First-principles data

| Formula | Symmetry | Method | Remark | Energy of mixing from TiNb4C4 and TiTa4C4 in the I4/m structure [meV/atom] |
|---|---|---|---|---|
| TiTa3NbC4 | Cm | HSE06 | doubtful: it includes the strain energy of another functional's geometry | -1.976 |